Simulation summary

With r2SCAN, we obtain for a (011)-oriented Ca3Pd surface [Pnma, orthorhombic] a surface energy σ of 0.6 J m⁻².